Simulation summary

Ta(CH3O)4* decomposition to Ta(CH3O)3* and CH3O* over the N-terminated (10-11) facet of epsilon-TaN was studied in RPBE//rev-vdW-DF2 (remark: this method puts whole depositions too far uphill), where its reaction energy for separately adsorbed reactants and products equals -0.29 eV.
CH3NH2* dissociation to CH2NH2* + H* on the RuAl(110) surface exposing both Al and Ru was studied in rev-vdW-DF2 (remark: not checked against measurements), where its reaction energy for separately adsorbed reactants and products equals -0.17 eV.
Within HSE, the Mn_Ga-v_Ga associate in wurtzite GaN (P6_3mc) (charge +1, spin 2, about C1 symmetry, nucleus: Ga with 4 N at 1.93 to 1.97 Å, 6.1 Å from the atom with the most spin) (remark: a state with opposed spins is lower; the ground state is unsure; the isotropic part lacks core polarization) is found to have a ⁶⁹Ga principal hyperfine coupling constant (smallest in magnitude) of -23.0 MHz, a middle principal value of A(⁶⁹Ga) by magnitude of -23.5 MHz and a gallium-69 hyperfine parameter along the principal axis of strongest coupling of -23.6 MHz.
Within r2SCAN with semicore states, an O atom (bonded to 1 In and 3 Zn at 1.93 to 2.23 Å) in amorphous ternary oxide containing indium and zinc in a mole ratio of 1 to 2 (defect-free, quenched sample 4) (remark: such values missed their lab check; a learned potential made the glass) is found to have a NQCC C_Q for ¹⁷O of 2.60 MHz.
Within HSE, an O vacancy with 2 N in place of 2 O beside it near the interface of amorphous SiO2 on β-Ga2O3(-201) (1.0 Å into the β-Ga2O3 from interface 1) (remark: one site in one model) is found to have a M_tot (spin) for charge state -2 of 0.00 Bohr magnetons.
Within r²SCAN, an O atom (bonded to 3 In; 3.02 Å from the defect) at interstitial H (charge -1; as a hydroxyl; nearest metals In at 2.3 Å, In at 2.7 Å, In at 2.7 Å, In at 2.8 Å and In at 3.1 Å) in amorphous In2O3 (remark: such values missed their lab check; a learned potential made the glass; it may ionize in a larger cell; metals trap two of the electrons, and in HSE06 such forms are almost never as stable as charge +1; includes a lasting rearrangement of the glass) is found to have a NQCC C_Q for ¹⁷O of 4.83 MHz and a ηQ of 0.65.
Within DD-PBE0 on HSE06 geometries, the Al_Hf-Sc_Hf associate in monoclinic HfO2 (P2_1/c) (charge -1, spin 1/2, about C1 symmetry, nucleus: Hf with 7 O at 2.04 to 2.25 Å, 6.7 Å from the atom with the most spin) (remark: this charge is never the stable one; the isotropic part lacks core polarization) is found to have a ¹⁷⁷Hf isotropic hyperfine parameter a_iso of 1.42 MHz and an axial part (A∥ − A_iso)/2 of the ¹⁷⁷Hf hyperfine tensor of 0.18 MHz.
A Be_Ce center in ceria (CeO2) (Fm-3m) was studied in HSE, where its nearest-neighbour Be–O distance, charge state -2 equals 1.57 Å and its Δr(Be) from the lattice site, q = -2 equals 1.25 Å.
Within r2SCAN ΔSCF on r2SCAN+rVV10 geometries, an O atom (in H5O3Si2; bonded to O and Si; accepting an H bond from O) of the adsorbed product of the step O-SiH2(SiH3)* + O3 → O-SiH(SiH3)(OOOH)* (earlier: Si3H8 binds at O-H and loses SiH3 as SiH4) on α-cristobalite SiO2 (101) with silanol number αOH = 4.9 nm⁻² (single silanols) (coverage 0.61 per nm²) (remark: not checked against measurements; the product may have lower forms) is found to have an initial-state contribution to the O 1s core-level shift relative to O bonded to O in gas-phase O3 of -1.43 eV.
Ge-segregated Mo(110)/Ru(0001) coincidence interface (one solute atom per 1.05 nm², matched at 15:16 surface cells, rotated by 24.7°, Ru strained by 3% and 0.9%) was studied in RPBE (remark: not checked against measurements; an idealized interface, with no sites tried inside the Ru), where its lowest segregation energy, referenced to a substitutional site in bulk Mo (negative values favour segregation) equals -0.57 eV.
a vacant indium site near the boundary between the Al2O3 overlayer and arsenic-terminated In0.5Ga0.5As(001) (5.4 Å into the In0.5Ga0.5As from interface 2, the lower As-terminated (001) face of In0.5Ga0.5As against Al2O3, at a site bonded to 4 As) was studied in HSE (remark: one site in one model; the defect moves or rebonds away from this site), where its M_tot (spin) for charge state +2 equals 1 Bohr magnetons, its closest As–As distance across the vacancy at charge +2 equals 2.48 Å and its maximum Hirshfeld spin moment on a single atom (In), charge state +2 equals 0.38 Bohr magnetons.
Within r²SCAN, vacancy-assisted Y migration in TiSi (Pnma) (on Ti's site, paired with a vacancy of Ti, axes b < c < a) is found to have an Y magnetic moment at the saddle point of 0 Bohr magnetons, a defect relaxation volume in the saddle-point configuration of 18.1 Å3, a d_min(Y-Si) at the TS of 2.65 Å and a d_min(Y-Ti) at the TS of 3.20 Å.
The reaction Al* + 3 F* + CH3COOH(g) → Al vacancy + AlF2(CH3COO)(g) + HF(g) at a top Al atom (originally bonded to 5 F) on α-AlF3(01-12), 5c site (1.92 nm² cell) was studied in RPBE//r2SCAN+rVV10 (remark: r2SCAN+rVV10 missed its lab check on which materials etch), where its total reaction energy per atom removed equals 2.93 eV.
The F_O-W_Hf associate in ordered Hf0.5Zr0.5O2 (Pc) (polar orthorhombic phase, Hf and Zr in alternate (001) planes, charge +1, spin 1, on the O site with 2 Hf and 1 Zr at a mean 2.11 Å, about C1 symmetry, nucleus: Hf with 7 O at 2.03 to 2.24 Å, 3.42 Å from the atom with the most spin) was studied in PBEsol on HSE06 geometries, where its atomic spin population (Voronoi partitioning) equals 0.006 electrons.
Within r²SCAN, an O atom (bonded to 3 In and 1 Ga; 2.77 Å from the defect) at interstitial H (charge -1; as a hydroxyl; nearest metals In at 2.5 Å, Ga at 2.7 Å, In at 2.8 Å, In at 2.8 Å and Ga at 2.9 Å) in amorphous In-Ga oxide (In:Ga = 2:1) (remark: not checked against measurements; a learned potential made the glass; it may ionize in a larger cell; metals trap two of the electrons, and in HSE06 such forms are almost never as stable as charge +1; includes a lasting rearrangement of the glass; without the cell's charged background, about 0.2 eV higher per unit of positive charge; with the core hole its sign may differ) is found to have an initial-state O 1s core-level binding energy shift relative to the O average in the defect-free film of 0.08 eV and a defect-induced initial-state shift in the O 1s binding energy of the same atom of -0.28 eV.
Within HSE, O vacancy close to the Ge(001)/GeO2 interface (2.1 Å into the amorphous GeO2 from interface 1, total charge 0, reaction: Ge-Ge + HF → Ge-F + H-Ge) (remark: one path at one site in one model; not checked against measurements) is found to have an ETS relative to neutral site + HF(g) of 2.13 eV and a final-state energy on the reaction path, measured from the unreacted neutral site and isolated HF of 0.53 eV.